DFT results

crystal & symmetry & functional & atomic volume [Å3/atom] \\
\hline
Hf2ZrTaSe2Te6 & P1 & HSE06+D3(BJ) & 25.9 \\